When an ordered monolayer of the thiol C7H8S (R-SH → RS* + ½ H2, R = benzyl) on pristine W(110) (packing density 4.04 molecules/nm², 2 per supercell) is calculated with rev-vdW-DF2 (remark: this kind of calculation missed its lab check; such changes were mostly too negative), the overlayer-induced change in work function ΔW is -1.57 eV.

We ran HSE06 on r²SCAN geometries on an O atom (bonded to 4 Zn; 3.48 Å from the defect) at interstitial H (charge +1; as a hydroxyl; nearest metals Ga at 2.5 Å, Zn at 2.6 Å, Zn at 2.6 Å, Ga at 2.7 Å and In at 2.7 Å) in amorphous In-Ga-Zn oxide (In:Ga:Zn = 1:1:2) (remark: such values missed their lab check; a learned potential made the glass) and found that its ¹⁷O QCC (C_Q) is -2.77 MHz.

We ran PW6B95-D3(BJ)//ωB97X-D3(BJ) on the gas-phase reaction Al(CH3)3 + Si(NH2)4 → Al(CH3)2(NH2) + Si(CH3)(NH2)3 (second reactant: a molecular model of an amino group; surface modeled: silicon nitride) (remark: not checked against measurements) and found that its enthalpy barrier at 298 K with respect to the free reactants on the singlet potential energy surface is 23.4 kJ/mol.

We ran HSE on nitrogen incorporated in place of oxygen in an amorphous oxide of In, Ga and Zn in the atomic ratio 1:4:1 (for EF at the conduction band minimum and ½N₂ and ½O₂ reservoirs, at the oxygen site formerly bound to gallium at 1.80, 1.81 and 2.03 Å) (remark: a learned potential made the glass; not checked against measurements, and a related check on crystals missed; one site in one model; includes a lasting rearrangement of the glass) and found that its defect formation energy E^f[X^q] for q = +1 is 5.37 eV.

We ran r²SCAN+rVV10 on the reaction [C4H9O3P]H* + RuCp2 → [C4H9O3P]Ru(C5H5)* + CpH (RuCp2 = bis(cyclopentadienyl)ruthenium) at a full inhibitor layer of butylphosphonic acid (bound by BuPO3H2 → PC4H10O3* + ½ H2; 5.6 per nm²) on bare TiN(100) surface (lateral cell area: 1.78 nm²) (remark: not checked against measurements; from a constrained structure, not a true saddle) and found that its energy of the transition state with respect to the separated reactants is 8.65 eV.

We ran ωB97M-V/C-PCM//B3LYP-D4 on the aqueous hydrolysis of the Si-O bond of Si(NH₂)₃-OSiH₃ (SiON cluster model) assisted by H₃PO₄ (3 additional explicit water molecules, 1 M etchant, associative mechanism) (remark: this method missed its lab check; the change with temperature is unreliable; probably overstates the barrier, as another protonated group would leave first) and found that its log10 k (Eyring, per bond, k in s⁻¹, 80 °C, 1 M etchant) is -3.6 and its log10 k (Eyring, per bond, k in s⁻¹, 160 °C, 1 M etchant) is -0.6.

We ran r²SCAN+rVV10//rev-vdW-DF2 on SiBr₂I on the Si-terminated C49-TiSi₂(021) surface (a < c < b) (remark: the same calculation in rev-vdW-DF2 missed its lab check; the surface itself rearranges; a bond is so stretched that an adsorbate may be little more than its pieces; some starts fell apart, so it may be short-lived) and found that its formation energy with HBr(g), SiH₄(g), HI(g) and H₂(g) as reference species is -3.47 eV.

We ran r²SCAN+rVV10 on S-substitutional Pb in freestanding ML 2H-MoS₂ (remark: a lower bound, as the guest's own compounds aren't counted; not checked against measurements) and found that its formation energy at q = 0 under molybdenum-rich conditions with face-centered cubic lead as the Pb source is 1.29 eV and its formation energy at q = 0 under sulfur-rich conditions with face-centered cubic lead as the Pb source is 2.68 eV.

We ran PBEsol ΔSCF on HSE06 geometries on an O atom (bonded to 1 Ga at 1.89 Å, 2 Zn at 2.05 to 2.06 Å and 1 In at 2.29 Å; 2.5 Å from the defect's centre; 5.7 Å into the amorphous InGaZnO4 from the interface) at an O vacancy (charge 0; 6.4 Å into the amorphous InGaZnO4 from the interface) in a stack of amorphous Al₂O₃ film on amorphous InGaZnO₄ (remark: atoms' shifts narrowly missed their lab check; one small model of the interface) and found that its oxygen 1s binding energy minus its average over the interior of the amorphous InGaZnO₄ lacking the defect is 0.14 eV, its initial-state O 1s CLS vs. the mean line of the defect-free a-InGaZnO₄ interior is 0.35 eV and its O 1s final-state shift, referenced to the mean peak position in the interior of the pristine amorphous InGaZnO₄ is -0.21 eV.

When a Ga atom (bonded to 5 O at 1.83 to 2.17 Å) in amorphous phase of In-Ga-Zn-O with 4:2:3 cation stoichiometry (non-defective cell, melt-quench realization 2) is calculated with r²SCAN (remark: such values missed their lab check; a learned potential made the glass), the C_Q (e²qQ/h) of ⁷¹Ga is 14.5 MHz and the ηQ is 0.65.

We ran DD-PBE0 on Cl_O in a-Ga₂O₃ (at the position of a host O atom formerly bound to Ga (1.79 Å), Ga (1.86 Å) and Ga (1.98 Å)) (remark: a learned potential made the glass; not checked against measurements; one site in one model) and found that its reaction energy for filling the oxygen vacancy with ½Cl₂ (charge state 0 → +1, Fermi level at the CBM, negative if favorable) is 0.43 eV and its reaction energy for filling the oxygen vacancy with ½Cl₂ (charge state +2 → +1, Fermi level at the CBM, negative if favorable) is -3.26 eV.

We ran binary-encounter-Bethe (BEB) theory on Hartree-Fock orbitals with an ωB97M-V threshold on gaseous ZrCl4 (name: zirconium tetrachloride) (remark: not checked against measurements; Hartree-Fock's electronic state may differ from DFT's) and found that its σ_max (total electron-impact ionization) is 15.4 Å² and its electron energy at the peak of the ionisation cross section is 72 eV.

When the reaction MoOCl2* → MoCl2* + O* on Si-terminated hexagonal MoSi2(10-11) is calculated with r²SCAN+rVV10//rev-vdW-DF2 (remark: the same calculation in rev-vdW-DF2 missed its lab check), the intrinsic activation energy of the surface step, from the adsorbed reactant is 0.97 eV.

When CHCHCHC(C)C/NiSi(111) with mixed Ni/Si termination is calculated with r²SCAN+rVV10//rev-vdW-DF2 (remark: the same calculation in rev-vdW-DF2 missed its lab check), the ΔEf [CH₄(g)/H₂(g) reference] is 9.00 eV.

When interstitial Na in diamond-cubic Ge (Fd-3m) (in the lowest form on its migration path) is calculated with r²SCAN (remark: this method missed its lab check), the relaxation volume ΔV_rel of the +1 charge state, Fermi energy at the valence band edge is 17.9 Å3 and the relaxation volume for q = +1, EF at the CBM is 25.4 Å3.

We ran rev-vdW-DF2 on the reaction SiClF* → SiCl* + F* on Ru/Si-terminated CsCl-type RuSi(110) and found that its F–Si distance in the transition state, breaking bond is 2.39 Å, its ν_imag of the transition state (magnitude, slab frozen) is 47 cm⁻¹, its net Bader charge on the adsorbate in the activated complex is -0.35 e and its change in forward activation energy on including zero-point energy is -0.02 eV.

We ran HSE06 on r²SCAN geometries on an In atom (bonded to 5 O; 3.91 Å from the defect) at interstitial H (charge -1; as H on metal; nearest metals Zn at 1.6 Å, In at 2.0 Å, Zn at 2.5 Å, Zn at 2.5 Å and Ga at 3.0 Å) in InGaZnO₄ in the amorphous state (remark: such values missed their lab check, which had only other elements; a learned potential made the glass; usually not the lowest form at this charge) and found that its ¹¹⁵In quadrupole coupling C_Q (eQV_zz/h) is 248 MHz.

We ran LDA on planar-constrained hexagonal h-AlN with 16.7% of the cations replaced by Mg and 8.33% by Ta (film constrained in plane to the (0001) net of the wurtzite phase, equibiaxial strain +2%, alloy modeled by one Al₃₆Mg₈Ta₄N₄₈ SQS) (remark: not checked against measurements) and found that its energy difference from the wurtzite film, E − E_film(wurtzite) is 146.4 meV per formula unit.

We ran HSE06-D3(BJ)//r²SCAN+rVV10 on the reaction O-H* + SiMe3(OMe) → O-SiMe3* + MeOH (SiMe3(OMe) = methoxytrimethylsilane) on methylated amorphous SiO₂ with 2.8 Si-CH₃/nm² and 1.4 OH/nm² (model of SiOCH) (lateral cell area: 1.45 nm²) (remark: r2SCAN+rVV10 missed its lab check on barriers; one patch of a glass that a learned potential made; the slab may have a lower form) and found that its reaction barrier from the adsorbed state is 1.47 eV and its energy of the transition state with respect to the separated reactants is 0.50 eV.

When grain-boundary Cl in fcc Cu (Σ13 symmetric tilt, plane (320), axis [001]) (substitutional at Cu site, 1.45 solute atoms/nm²) is calculated with r²SCAN, the minimum Cl-Cu internuclear distance is 2.32 Å, the net atomic charge of the Cl solute from Bader analysis is -0.61 e and the segregation-induced normal expansion of the grain boundary, relative to the undecorated boundary is 0.12 Å.

We ran HSE on a Sn-on-Se substitution in ZnSe and found that its emission linewidth at 300 K for electron capture by the +1 charge state is 0.45 eV.

We ran LDA on r²SCAN+rVV10 geometries on a tetragonal BaTiO₃(001) thin film (space group P4mm) with chromium (001) top and bottom electrodes shorted together (17 cation planes thick, ending in BaO, bcc Cr strained to fit the film, abrupt single-domain model, polarity named as it started) (remark: the same calculation in HSE06 missed its lab check; the film lost most of its polarization as it relaxed; carriers spilled into the film in r2SCAN+rVV10, so barriers and fields reflect a pinned band edge, not the interface; rough, as the potential in the film isn't linear) and found that its electron barrier Φe at the interface with negative bound polarization charge is -0.49 eV, its φBn at the interface where P points from the film into the electrode is -0.49 eV, its p-type Schottky barrier with polarisation pointing away from the interface is 2.19 eV and its hole barrier Φh at the interface with positive bound polarization charge is 2.20 eV.

When the gas-phase reaction e + GeCl₂(C₂H₄) → GeCl(C₂H₄) + Cl⁺ + 2e is calculated with ωB97M-V//ωB97X-D3(BJ) (remark: not checked against measurements), the thermodynamic threshold energy at 0 K is 16.67 eV.

We ran DD-r²SCAN on an Y-on-Hf substitution in m-HfO₂ (overall spin moment 1 μB when the defect charge is 0, 0 μB when it is -1) (remark: the same atoms are lower as another defect; from an extrapolated curve; such values missed their lab check) and found that its ΔE_rel at q = 0, initial geometry q = -1 is 1.21 eV and its Huang–Rhys factor S for relaxation in charge state 0 from the geometry of charge state -1 is 40.